According to RPBE//r2SCAN+rVV10, the reaction MoOCl4 → MoOCl3* + Cl* on amorphous-like RuO2 layer on Ru(0001) with 3.8 surface OH per nm² (modelling Ru's native oxide) (1.57 nm² cell) (remark: r2SCAN+rVV10 missed its lab check on barriers; a lower path may exist; a structure isn't fully relaxed; includes a rearrangement of the surface; its electronic state is in doubt; one patch of a glass that a learned potential made) has an activation energy from the adsorbed state of 0.26 eV.